First-principles data

bare TiN(100) versus amorphous SiO2 with 4.1 OH per nm², initial uptake of bis(tert-butylimido)bis(dimethylamido)molybdenum after the inhibitor (dimethylamino)trimethylsilane (100 Pa; a full layer wherever it stays), precursor at 10 Pa / transition-state theory on r2SCAN+rVV10 (no better than guessing on published processes) (remark: this method missed its lab check on sticking probabilities; first steps on ideal surfaces, not a film's selectivity; one patch of a glass that a learned potential made; the slab has a lower form; this approach missed its lab check on selectivity; uptake on SiO2 is rough; uptake on TiN(100) may be too high) / lg of the uptake rate on TiN(100) relative to that on SiO2, at 150 °C: 30.5 / lg of the uptake rate on TiN(100) relative to that on SiO2, at 250 °C: 27.0